DFT-PBEsol predicts that a neutral Si antisite on the Ti site (SiTi) in NiTiSi4 (R-3m) (24-atom cell) has an average outward relaxation of the first-neighbor shell around the defect of -0.014 Å and a maximum host-atom displacement of 0.053 Å. DFT-PBEsol gives a neutral vacancy on the O sublattice (VO) (site 2 of 2) in ordered Ga0.5Al1.5O3 (R3) (40-atom cell) an average outward relaxation of the first-neighbor shell around the defect of -0.033 Å and a maximum host-atom displacement of 0.151 Å. rVV10 predicts that a neutral vacancy on the Te sublattice (VTe) (site 4 of 4) in Mo2SSeTe2 (Cm) (24-atom cell) has an average outward relaxation of the first-neighbor shell around the defect of -0.046 Å and a maximum host-atom displacement of 0.079 Å. DFT-PBEsol predicts that a neutral Ti-on-Ta antisite in TiTaAl4 (Imma) (24-atom cell) has an average outward relaxation of the first-neighbor shell around the defect of -0.009 Å and a maximum host-atom displacement of 0.018 Å. DFT-PBE predicts that a neutral Si-on-Ge antisite (site 6 of 8) in SnSi3Ge4 (P1) (32-atom cell) has an average outward relaxation of the first-neighbor shell around the defect of -0.041 Å and a maximum host-atom displacement of 0.046 Å. DFT-PBE gives a neutral vacancy on the In sublattice (VIn) in ordered In0.25Ga0.75N (P63mc) (32-atom cell) an average outward relaxation of the first-neighbor shell around the defect of 0.145 Å and a maximum host-atom displacement of 0.194 Å. DFT-PBEsol gives a neutral vacancy on the Nb sublattice (VNb) in NbTaLi2O6 (R3) (40-atom cell) an average outward relaxation of the first-neighbor shell around the defect of 0.278 Å and a maximum host-atom displacement of 0.667 Å. DFT-PBEsol predicts that a neutral Nb antisite on the Ta site (NbTa) in NbTa2C3 (P-3m1) (24-atom cell) has an average outward relaxation of the first-neighbor shell around the defect of 0.011 Å and a maximum host-atom displacement of 0.012 Å. r²SCAN+D3(BJ) gives a neutral S vacancy (site 3 of 7) in Hf2Pt2S7Se (P1) (24-atom cell) an average outward relaxation of the first-neighbor shell around the defect of 0.241 Å and a maximum host-atom displacement of 0.652 Å. PBE+D3(BJ) gives a neutral S-on-W antisite (site 1 of 2) in W2MoVS8 (Pmm2) (24-atom cell) an average outward relaxation of the first-neighbor shell around the defect of 0.026 Å and a maximum host-atom displacement of 0.056 Å. DFT-PBEsol predicts that a neutral vacancy on the Al sublattice (VAl) (site 1 of 3) in ordered In0.25Al0.75N (Cm) (32-atom cell) has an average outward relaxation of the first-neighbor shell around the defect of 0.243 Å and a maximum host-atom displacement of 0.306 Å. DFT-PBE predicts that a neutral vacancy on the O sublattice (VO) (next to 2 Ti) in PZT 50/50 (Amm2) (30-atom cell) has an average outward relaxation of the first-neighbor shell around the defect of 0.164 Å and a maximum host-atom displacement of 0.254 Å. DFT-r2SCAN predicts that a neutral Ga antisite on the Li site (GaLi) (8-fold site) in GaLi2 (Cmcm) (36-atom cell) has an average outward relaxation of the first-neighbor shell around the defect of -0.010 Å and a maximum host-atom displacement of 0.070 Å. DFT (LDA) gives a neutral P antisite on the Zn site (PZn) in chalcopyrite-type zinc silicon phosphide (32-atom cell) an average outward relaxation of the first-neighbor shell around the defect of 0.038 Å and a maximum host-atom displacement of 0.053 Å. DFT-PBE gives a neutral vacancy on the Sn sublattice (VSn) in silver tin diselenide (R-3m) (28-atom cell) an average outward relaxation of the first-neighbor shell around the defect of 0.149 Å and a maximum host-atom displacement of 0.170 Å. DFT-r2SCAN gives a neutral vacancy on the Se sublattice (VSe) in HgCd3STe2Se (Cm) (32-atom cell) an average outward relaxation of the first-neighbor shell around the defect of -0.171 Å and a maximum host-atom displacement of 2.100 Å. DFT-PBE predicts that a neutral S vacancy in Zn5S4Se (I-4) (30-atom cell) has an average outward relaxation of the first-neighbor shell around the defect of -0.117 Å and a maximum host-atom displacement of 0.633 Å. DFT-PBEsol predicts that a neutral Ta vacancy in TiTaAl2 (Pmmm) (32-atom cell) has an average outward relaxation of the first-neighbor shell around the defect of -0.023 Å and a maximum host-atom displacement of 0.026 Å. DFT-PBEsol predicts that a neutral Ni antisite on the Mn site (NiMn) (next to 8 Ni and 4 Pt) in Ni3Pt3Mn2 (P4mm) (32-atom cell) has an average outward relaxation of the first-neighbor shell around the defect of -0.018 Å and a maximum host-atom displacement of 0.025 Å. DFT-PBE gives a neutral Si vacancy in W2CSi (P63/mmc) (32-atom cell) an average outward relaxation of the first-neighbor shell around the defect of 0.021 Å and a maximum host-atom displacement of 0.104 Å. DFT-PBE predicts that a neutral vacancy on the Hg sublattice (VHg) in HgLiP (R3m) (under +3% of biaxial strain in the (111) plane, 24-atom cell) has an average outward relaxation of the first-neighbor shell around the defect of 0.033 Å and a maximum host-atom displacement of 0.311 Å. DFT-PBE predicts that a neutral vacancy on the Cu sublattice (VCu) in CuCo2 (I4/mmm) (27-atom cell) has an average outward relaxation of the first-neighbor shell around the defect of -0.018 Å and a maximum host-atom displacement of 0.041 Å. rVV10 gives a neutral vacancy on the O sublattice (VO) in β-lead monoxide (Pbcm) (32-atom cell) an average outward relaxation of the first-neighbor shell around the defect of -0.059 Å and a maximum host-atom displacement of 0.267 Å. DFT-PBEsol gives a neutral vacancy on the Sc sublattice (VSc) (site 2 of 2) in AlGaSc2N4 (I-4) (32-atom cell) an average outward relaxation of the first-neighbor shell around the defect of 0.422 Å and a maximum host-atom displacement of 0.437 Å.